DFT results

The lithium-nitrogen pair (Li$_{\mathrm{Zn}}$–N$_{\mathrm{O}}$) in ZnGaInO$_4$ (P2/m, No. 10) (Ga and Zn ordered in rows, charge +3, spin 1/2, on the O site with 2 Ga and 2 Zn at a mean 1.99 Å, about C1 symmetry, nucleus: Ga with 5 O at 1.86 to 2.12 Å, 3.25 Å from the atom with the most spin) was studied in r²SCAN on HSE06 geometries, where its e²qQ/h for ⁶⁹Ga equals 40.5 MHz and its ∫(ρ↑ − ρ↓) dV over the atom's Voronoi cell equals 0.007 electrons.
Within r²SCAN on HSE06 geometries, the magnesium-vacancy pair (Mg$_{\mathrm{Ga}}$–V$_{\mathrm{Ga}}$) in GaN (charge -1, spin 3/2, about C1 symmetry, nucleus: Ga with 4 N at 1.89 to 1.96 Å, 1.89 Å from the atom with the most spin) is found to have an e²qQ/h for ⁶⁹Ga of -12.5 MHz and a ∫(ρ↑ − ρ↓) dV over the atom's Voronoi cell of -0.004 electrons.
Within HSE06, N on O's site next to a vacancy of Ga in β-Ga2O3 (C2/m) (charge -1, spin 1/2, on the Ga site with 4 O at a mean 1.84 Å and the O site with 3 Ga at a mean 1.87 Å, about C1 symmetry, nucleus: Ga with 6 O at 1.93 to 2.05 Å, 2.9 Å from the atom with the most spin) (remark: this charge is never the stable one) is found to have an e²qQ/h for ⁶⁹Ga of -7.24 MHz, a quadrupolar asymmetry parameter η$_Q$ of 0.65, a ∫(ρ↑ − ρ↓) dV over the atom's Voronoi cell of 0.004 electrons, a spin-up minus spin-down s occupation in the atom's PAW sphere of 0.001 electrons, a p contribution to the site's PAW-sphere spin magnetisation of 0.001 electrons and a d-orbital spin population in the atom's PAW sphere of 0.002 electrons.